First-principles data

According to scalar-relativistic LDA, an isolated pair of neutral H and La atoms (lowest electronic state found, relative to the separate atoms) (remark: not checked against measurements) has an interaction energy (0.25 Å apart) of 744.9 eV, an interaction energy (0.3 Å apart) of 498.4 eV, an interaction energy (0.35 Å apart) of 347.2 eV, an interaction energy (0.4 Å apart) of 251.4 eV, an interaction energy (0.45 Å apart) of 187.9 eV and an interaction energy (0.5 Å apart) of 143.6 eV.